Calculated properties

AgAuNi₂ (010) surface (No. 12), 8.3 Å thick film by r2SCAN -> net magnetic moment 0.32 μB per atom
chromium dioxide, (001)-oriented slab, thickness ~7 Å, Se replacing the outermost O atoms by r2SCAN+rVV10 -> net magnetic moment 0.75 μB per atom